Simulation summary

Crystal  Space group  Theory  Remark  Enthalpy of mixing ΔH_mix from the I4mm end members Ca4BiSbO and Ca4PSbO [meV atom⁻¹]
Ca12BiP2Sb3O3  Fmm2  r²SCAN  doubtful: it includes the strain energy of another functional's geometry  5.095
Ca12Bi2PSb3O3  Fmm2  r²SCAN  doubtful: it includes the strain energy of another functional's geometry  5.917